DFT results

DFT-r2SCAN run on ScAl [No. 221], freestanding (111) thin film (t = 1.85 nm), 19 atomic planes, both outermost planes Al, [1-21] transport at 300 K (remark: not checked against measurements) finished: Sharvin conductance per width G_Sh/W at a Fermi-level offset of -0.2 eV = 6.22 G₀/nm, Sharvin conductance per width G_Sh/W at a Fermi-level offset of -0.1 eV = 6.16 G₀/nm, Sharvin conductance per width G_Sh/W at a Fermi-level offset of +0.1 eV = 4.50 G₀/nm, Sharvin conductance per width G_Sh/W at a Fermi-level offset of +0.2 eV = 5.45 G₀/nm
optB86b-vdW on r2SCAN geometries run on Ta [No. 136], Ag diffusing interstitially (remark: the same calculation in r2SCAN missed its lab check; a lower path may be missing) finished: height of the highest saddle point above the substitutional configuration of the diffusing atom = 4.52 eV
DFT-HSE06 run on monoclinic ZrO2, Cl_O defect, 3-coordinate O site, mean O–Zr bond length 2.09 Å, spin-only moments 0 μB (charge +3) and 1 μB (charge +2), charge +2 in a higher-lying local minimum (remark: it has rearranged away from the named sites; the same atoms are lower as another defect; one charge is never the lowest (negative U)) finished: configuration coordinate displacement ΔQ for the +3/+2 transition = 5.74 amu^½ Å, largest single-atom relaxation between charge states +3 and +2 = 0.77 Å
HSE06 ΔSCF on r2SCAN+rVV10 geometries run on hydroxylated (0001) surface of wurtzite ZnO with 5.6 bridging OH groups per nm², surface O atom (bonded to H and 2 Zn; accepting an H bond from O; 0.3 Å above the adsorbate-free surface's top heavy atom) beside reacted HCl (split into Cl (on Zn) and H (on O)), adsorbate coverage of 0.92 per nm² (remark: its lab check passed, but had no case like this; the slab has an unscreened polarization field; the slab's own field lowers the top's lines by roughly 0.2 eV against the substrate's; other products may be lower) finished: O 1s BE (vs. E_vac of the adsorbate-free surface, one-point calibration to experiment) = 534.67 eV, E_B(O 1s) − E_B(substrate O 1s) = 1.56 eV
PBEsol on r2SCAN geometries run on an extra Sb atom in amorphous SiBCN with 8% H, charge +1, Fermi level at mid-gap, mean over cells' lowest sites (remark: not checked against measurements; the glass is a bond-switching model; the guest binds to a flaw of the glass in some cells; the glass settled further in some cells; charge or spin leaves the guest in some cells; this method may prefer other sites) finished: solution energy relative to bulk Sb = 1.89 eV, dissolution energy with respect to a free Sb atom = -1.21 eV
DFT-PBEsol run on Ru [No. 194], Co impurity on the (0001) surface, Co substituting for a surface Ru atom at the foot of the close-packed A step (square microfacet), one per 8.1 Å of step, unreconstructed vicinal (01-19) surface, alternating A and B steps, mean terrace width 10.5 Å finished: z − z(unrelaxed step edge) = -2.19 Å, lateral offset from the unrelaxed step edge toward the lower terrace = 1.52 Å, nearest Co–Ru separation = 2.55 Å
r2SCAN molecular dynamics run on HfO2, recoiling O atom, monoclinic baddeleyite structure, axes a < b < c, β = 99°, bonded to 3 Hf, 192-atom cell at 0 K, kicked along [1 -0.98 0.34], 17° from pointing at a bonded neighbour, on a line that passes 0.6 Å from the Hf atom 2.0 Å ahead, one trajectory after a recoil of 42.8 eV (remark: the pseudopotentials are a few % off in the closest collision) finished: distance of the primary knock-on atom (PKA) from its initial position at 27.67 fs = 3.00 Å, distance of the primary knock-on atom (PKA) from its initial position at 41.05 fs = 3.99 Å, distance of the primary knock-on atom (PKA) from its initial position at 62.67 fs = 4.95 Å, distance of the primary knock-on atom (PKA) from its initial position at 94.01 fs = 5.04 Å, distance of the primary knock-on atom (PKA) from its initial position at 140.43 fs = 5.45 Å, distance of the primary knock-on atom (PKA) from its initial position at 208.37 fs = 5.18 Å
BEEF-vdW on rev-vdW-DF2 geometries run on bare tetragonal SrTiO3(001), SrO-ended, ordered monolayer of the sulfonic acid C8H18O3S (R-SO3H → RSO3* + H*, R = octyl, H* on a surface anion), 4.95 molecules per nm², 3 per cell (remark: this kind of calculation missed its lab check; such changes were mostly too negative) finished: WF shift vs. uncoated substrate (flat-band vacuum-level step) = 2.12 eV
ωB97M-V/SMD//B3LYP-D4 run on Si–O bond cleavage in SiF3-OZr(OH)3 (zirconium silicate cluster model) by HF2⁻ in aqueous solution, associative attack at 1 molar etchant, with 3 more water molecules included explicitly (remark: this method missed its lab check; the change with temperature is unreliable; the metal has fewer neighbors than in many solids, so may react far more easily than its film; the metal may hold too few waters; forms with a further bridge, which can be much lower, were left out) finished: free energy of activation ΔG_act (80 °C, max. rise from reactants or any prior minimum) = 55.0 kJ mol⁻¹, common logarithm of the transition-state theory (TST) rate per bond per second in 1 molar etchant at 80 °C = 4.7
PBE0-D3(BJ) on r2SCAN+rVV10 geometries run on amorphous HfAl2O5 network, one triplet O2 molecule (remark: not checked against measurements; a learned potential made the glass; the search can miss sites where the gas takes an electron or reacts; for the intact gas, which may also react with the glass; in some cells the gas is partly an ion, which semilocal DFT favours, or the barrier is only a lower bound for its path, or a lower path may be missing, or some of the gas's spin passes to the glass, or one of the path's saddles is unconfirmed, so the barrier may be too low, or what the saddle joins is unconfirmed, or the top is approximate, as no saddle converged, or another electronic state may be lower) finished: median percolation barrier for permeation through 5 glass cells, each measured from the free gas = 4.00 eV, activation energy for diffusion, from the most stable site to the top of the easiest path through the glass (median of 5 cells) = 3.19 eV
transition-state theory with Eckart tunneling on PBE0-D3(BJ)//ωB97X-D3(BJ) run on gas-phase formation of Sn(CH3S)Cl3 and HCl from SnCl4 and CH3SH by protonolysis (remark: the same calculation in ωB97M-V missed its lab check on rates) finished: log10 of the bimolecular rate constant in cm³/(molecule·s) at 100 °C (high-pressure limit) = -18.8, log10 of the bimolecular rate constant in cm³/(molecule·s) at 200 °C (high-pressure limit) = -17.8, log10 of the bimolecular rate constant in cm³/(molecule·s) at 300 °C (high-pressure limit) = -17.1, log10 of the bimolecular rate constant in cm³/(molecule·s) at 400 °C (high-pressure limit) = -16.5
ωB97X-D3(BJ) run on the product complex of the gas-phase ligand exchange Sn(CH3)Cl3 + Al(CH3)3 → Sn(CH3)2Cl2 + Al(CH3)2Cl, singlet finished: S_rel (298 K, 1 bar, separated reactants as zero) = -163.2 J/(mol K), additional inter-reactant Cl–Al bond distance = 2.38 Å, Mayer bond order of the extra chlorine–aluminum bond connecting the two reactant fragments = 0.50, Hirshfeld partial charge summed over the first reactant's atoms = 0.00 e
DFT-r2SCAN run on NiAl [No. 221], Cd_Ni defect, chemical potentials bounded by the elemental phases or spontaneous vacancy formation, competing compounds not considered (remark: not checked against measurements) finished: dissolution energy of Cd from bulk Cd (Ni-rich) = 2.79 eV, dissolution energy of Cd from bulk Cd (Al-rich) = 1.73 eV
r2SCAN on HSE06 geometries run on GaN, H_i-Li_Ga pair, charge 0, spin 1/2, about Cs symmetry, nucleus: Li with 4 N at 1.89 to 2.39 Å, 1 H at 1.90 Å and 3 Ga at 2.59 to 2.69 Å, part of the defect, 2.12 Å from the atom with the most spin finished: isotropic hyperfine constant a(⁷Li) = -6.60 MHz, axial component b of the ⁷Li hyperfine tensor (A∥ = A_iso + 2b) = 3.23 MHz, e²qQ/h for ⁷Li = 0.41 MHz, local spin population from Voronoi analysis = 0.025 electrons
optB86b-vdW on r2SCAN geometries run on MoP [No. 187], Bi diffusing by the vacancy mechanism, occupying the Mo lattice site, associated with a missing Mo atom (remark: not checked against measurements; a structure wasn't relaxed in its final electronic state) finished: E_b(solute–vacancy), with E_b > 0 for attraction = 0.47 eV
BEEF-vdW on rev-vdW-DF2 geometries run on pristine (100) face of TiN, ordered monolayer of the alkyne C20H38 (R-C≡CH → RCC* + ½ H2, R = octadecyl), 4.48 molecules/nm², 2 per cell (remark: this kind of calculation missed its lab check; such changes were mostly too negative) finished: Φ_coated − Φ_uncoated = 0.79 eV
DFT-PBEsol run on intergranular diffusion of C along the Σ5 (001) twist grain boundary of fcc Cu (remark: the same calculation in r2SCAN missed its lab check; may depend on the cell's width) finished: carbon interstitial migration energy in the [-130] direction = 0.74 eV
HISS run on As dangling bond (backed by two Ga and one In) with added OH near the interface of Al2O3 on In0.5Ga0.5As(110), 0.6 Å deep in In0.5Ga0.5As, from interface 1 at its top (110) face bordering Al2O3 (remark: one site in one model; one charge is only metastable; a lower structure may be missing; the passivant also bonds to other atoms; the passivant doesn't stay bonded at the defect; the defect moves or rebonds away from this site; a nearby site is lower; a lower state of another sort isn't counted; its depth differs with its charge; the same calculation in HSE06 missed its lab check) finished: defect transition level (0/-1) above E_V of In0.5Ga0.5As = -0.14 eV
DFT-r2SCAN run on amorphous multicomponent oxide with In, Ga and Zn cations in a mole ratio of 1:1:2, O atom (bonded to 1 In and 2 Ga; 2.95 Å from the defect) at an O vacancy holding one H (charge +1; as H on metal; the missing O was bonded to 1 Ga and 2 Zn; nearest metals Ga at 1.9 Å, Zn at 1.9 Å, Zn at 2.5 Å, Ga at 3.3 Å and Zn at 3.4 Å) (remark: not checked against measurements; a learned potential made the glass; without the cell's charged background, about 0.2 eV higher per unit of positive charge; with the core hole its sign may differ) finished: initial-state contribution to the O 1s binding energy shift from the average over O atoms in the defect-free film = 0.67 eV, initial-state oxygen 1s core-electron binding energy minus that of the same atom without the defect = 0.15 eV
DFT-r2SCAN run on sinoite (Si2N2O), W_i defect, ground-state configuration along the migration path (remark: the supercell may bias an open shell's anisotropy; not checked against measurements) finished: minimum eigenvalue of the elastic dipole tensor P(q = +2), electron chemical potential at the VBM (positive for a defect that expands the host) = -10.7 eV, median eigenvalue of P_ij for q = +2 and E_F = E_v (positive = lattice expansion) = -2.6 eV, largest principal elastic dipole component, q = +2, Fermi level referenced to and set at the VBM (positive sign for lattice dilation) = 5.3 eV
LAK on r2SCAN geometries run on amorphous multicomponent oxide with In, Ga and Zn cations in a mole ratio of 3:1:1, O atom (bonded to 2 In and 1 Zn at 1.88 to 2.13 Å), defect-free quenched configuration #8 (remark: such values missed their lab check; a learned potential made the glass) finished: ¹⁷O quadrupole coupling constant (C_Q) = 4.06 MHz
TASK on r2SCAN geometries run on ZnTe (F-43m) with Cl on 1.56% of the Te sites (2.8×10²⁰ cm⁻³), periodic array of neutral dopants, at the undoped r2SCAN+rVV10 lattice, no spin-orbit coupling (remark: not checked against measurements) finished: change in VBM energy due to doping, with the host atom cores as reference = -0.035 eV, unfolded spectral weight of the valence band maximum = 97 %, proportion of the VBM wavefunction residing on Cl = 0.2 %, doping-induced conduction band edge shift (aligned at the host cores) = -0.247 eV, unfolded weight at the conduction band edge E_c = 54 %, chlorine character of the conduction band edge = 3.8 %
harmonic transition-state theory on r2SCAN+rVV10//rev-vdW-DF2 run on reaction Ni(acac)2* → Ni(acac)* + acac* on Ni/Si-terminated NiSi(111) precovered with 3.9 I per nm², 1.54 nm² cell, acac: acetylacetonate (remark: the same calculation in rev-vdW-DF2 missed its lab check on clean surfaces' barriers; no saddle, and the path may rise further; may be too fast, as any rise to the separated fragments isn't counted; DFT didn't follow the whole path) finished: 200 °C forward rate constant, log10(k/s⁻¹) = 9.3, 300 °C forward rate constant, log10(k/s⁻¹) = 10.0, 400 °C forward rate constant, log10(k/s⁻¹) = 10.4, log10 γ (reaction probability per gas-phase collision with the surface, no blocking by the layer, 300 °C) = 0.0
DFT-r2SCAN run on Ti substituting for Si at the coincidence interface of Si-terminated CoSi2(111) with Ru(0001), one solute atom per 0.86 nm², matched at 7:13 surface cells, rotated by 5.2°, Ru strained by 2% and 2% (remark: not checked against measurements; an idealized interface, with no sites tried inside the Ru; the conductor would break within itself first) finished: E_seg,FS (substitutional site in bulk CoSi2, solute on the CoSi2 fracture surface, negative if favourable) = -0.30 eV
harmonic transition-state theory on r2SCAN+rVV10//rev-vdW-DF2 run on SiH3N(CH3)2* → N(CH3)2* + SiH3* on Cl-precovered, Si-terminated TaSi2(10-12) (7.9 Cl/nm²), surface cell area 1.53 nm² (remark: the same calculation in rev-vdW-DF2 missed its lab check on clean surfaces' barriers; the layer has a lower arrangement that the search missed; the surface itself rearranges; the layer rearranges into a higher form than its reference, and a lower one may exist; may include a further rebuilding of the surface; any barrier to entering the layer is left out; may be too fast, as any rise to the separated fragments isn't counted) finished: log10 γ (reaction probability per gas-phase collision with the surface, no blocking by the layer, 300 °C) = -7.5
rev-vdW-DF2//r2SCAN+rVV10 run on Ge(111), with one H on each top Ge atom, etch step (*Ge)SiI3 → *GeI + SiI2(g) (SiI2 leaving), 1.25 nm² cell (remark: r2SCAN+rVV10 missed its lab check on barriers) finished: kinetic barrier = 1.20 eV, reverse activation barrier with respect to the adsorbed final state = 0.36 eV, overall activation barrier including desorption (largest uphill energy difference from any state to a later one) = 1.55 eV
HISS run on N-decorated O vacancy near the interface of amorphous Al2O3 on amorphous In3GaZn2O8, z = 6.7 Å into amorphous In3GaZn2O8, with z = 0 at interface 2 (remark: one site in one model; includes a wider rearrangement of the stack; an unsure charge correction; its depth differs with its charge; the same calculation in HSE06 missed its lab check) finished: E_t − E_v (+5/+4), a-In3GaZn2O8 = 1.06 eV
DFT-r2SCAN run on SiC [No. 186], C-site Cl at the C-core 90° partial (Shockley type, basal plane), 4H polytype, Burgers vector 1/3⟨1-100⟩, line along ⟨11-20⟩, glide plane (0001), core structure: glide set, with the double-period reconstruction, one defect per 12.3 Å of line (remark: not checked against measurements) finished: (+2/+1) transition level above the bulk valence band maximum for the defect at the dislocation core = 1.01 eV, (+1/0) transition level above the bulk valence band maximum for the defect at the dislocation core = 1.74 eV, (0/-1) transition level above the bulk valence band maximum for the defect at the dislocation core = 2.08 eV, (+3/+2) transition level above the bulk valence band maximum for the defect in bulk material = 1.36 eV, (+2/+1) transition level above the bulk valence band maximum for the defect in bulk material = 1.81 eV, (+1/0) transition level above the bulk valence band maximum for the defect in bulk material = 2.05 eV
HSE06 on r2SCAN geometries run on amorphous multicomponent oxide with In, Ga and Zn cations in a mole ratio of 2:3:1, Zn atom (neighbours O at 1.94, 1.96 and 2.02 Å; H at 1.69 Å; nearest metal Ga at 3.08 Å; 1.69 Å from the defect) at an O vacancy holding one H (charge 0; as H on metal; the missing O was bonded to 1 In, 1 Ga and 1 Zn; nearest metals Ga at 1.9 Å, Zn at 2.0 Å, In at 2.1 Å, In at 3.2 Å and In at 3.2 Å) (remark: a learned potential made the glass; it may ionize in a larger cell; this form is never the stable one in HSE06) finished: local s spin magnetization inside the PAW sphere = 0.010 electrons, p-electron spin moment of the atom within its PAW sphere = 0.009 electrons, local d spin magnetization in the PAW sphere = 0.003 electrons
r2SCAN ΔSCF on r2SCAN+rVV10 geometries run on Mo(110) with half a monolayer of O adsorbed at three-fold hollows in a (2×1) pattern, C atom (in C13H17HfO; bonded to 3 H and C; 4.8 Å above the adsorbate-free surface's top heavy atom) of reacted Hf(MeCp)2Me(OMe) (split into C13H17HfO (on Mo and O) and CH3 (on Mo)), adsorbate coverage of 0.55 per nm² (remark: its lab check passed, but had no case like this; other products may be lower; the hole is probably overscreened in this small cell; a charge-transfer final state, so the main line may lie higher) finished: C 1s BE (vs. E_F, one-point calibration to experiment) = 285.96 eV
LAK on r2SCAN geometries run on amorphous In-Zn oxide (In:Zn = 1:2), O atom (bonded to 1 In and 3 Zn; 3.21 Å from the defect) at an O vacancy with one H 2.9 Å away (charge -1; as H on metal; the missing O was bonded to 1 In and 3 Zn; the metals nearest to the vacant site are Zn at 1.5 Å, Zn at 1.6 Å, Zn at 1.9 Å, In at 2.7 Å and In at 2.9 Å) (remark: such values missed their lab check; a learned potential made the glass; metals trap two of the electrons, and in HSE06 such forms are almost never as stable as charge +1) finished: ¹⁷O quadrupole coupling constant (C_Q) = 2.42 MHz
LDA on r2SCAN+rVV10 geometries run on freestanding (0001)-oriented film of wurtzite GaN (P63mc, 7 cation layers thick), 2×2 periodicity with 3 × (OH⁻ on the positive-polarization face + H⁺ on the negative-polarization face), Al_Ga doping of 1 per 35 Å² cell in the outermost cation layer at the positive-polarization face (remark: not checked against measurements) finished: solution energy (taking up wurtzite AlN and giving off wurtzite GaN) = -0.506 eV per Al